Computed values

formula  space group  system  functional  remark  A_iso(¹³⁹La) [MHz]  lanthanum-139 axial hyperfine parameter b (with A∥ = a + 2b) [MHz]
hexagonal lanthanum(III) oxide  P3̄m1  hafnium–strontium complex (Hf_{La}–Sr_{La}), charge +1, spin 1/2, about C1 symmetry, nucleus: La with 8 O at 2.34 to 2.86 Å, 2.81 Å from the atom with the most spin  DD-PBE0 on HSE06 geometries  a lower, rearranged state exists; the isotropic part lacks core polarization  -14.4  -1.14